Simulation summary

| Crystal | Symmetry | Case | measured | Method | Result |
|---|---|---|---|---|---|
| Cr1 Nb1 O6 Sr2 | C2/m | no spin | - | PBEsol | lattice constant a 9.534 Å; lattice constant b 5.504 Å; lattice constant c 5.505 Å; density 5.859 g/cm³; mean distance to the nearest neighbour 2.084 Å |
| Ir1 O4 Ru1 | Pmn2_1 | +2.4% biaxial strain in the (001) plane | - | r²SCAN | lattice constant a 3.223 Å; lattice constant b 9.207 Å; lattice constant c 4.336 Å; density 9.222 g/cm³; mean distance to the nearest neighbour 1.950 Å; shortest distance from O to its first shell of neighbours 1.926 Å |
| MgIn2Te4 (magnesium indium telluride) | I422 | at 4 GPa | MgIn2Te4 (β-Cu2HgI4 type, I-42m) at ambient pressure: density = 5.39 g/cm³ | r²SCAN | lattice constant a 7.752 Å; lattice constant c 6.909 Å; density 6.114 g/cm³; mean distance to the nearest neighbour 2.854 Å; mean distance from the In site to its 4 nearest neighbours 2.782 Å |
| Co5Pd2Ni5 | C2/m | -2% biaxial strain in the (010) plane | - | r²SCAN | lattice constant a 10.31 Å; lattice constant b 3.717 Å; lattice constant c 7.844 Å; density 9.858 g/cm³; mean distance to the nearest neighbour 2.399 Å; shortest distance from Ni to its first shell of neighbours 2.355 Å |